DFT results

Formula; Symmetry; Case; Theory; Electron affinity [eV]
CdZn2STe2; P3m1, #156; (11-20)-oriented surface, 6.4 Å slab; hybrid DFT (HSE06); 3.4
FrAgS; Cmcm, #63; (100)-oriented surface, 10.7 Å slab; HSE12; 1.9
orthorhombic inverse perovskite Sr3SiO; -; (001)-oriented surface, 7.0 Å slab; r2SCAN+D4; 1.7
CsScCdBr6; P312, #149; (11-20)-oriented surface, 14.0 Å slab; hybrid DFT (HSE06); 3.5